Calculated properties

## rhombohedral GaInMgO4 (R3m, rhombohedral)
DFT (r2SCAN) results
energy of formation: -2.3 eV per atom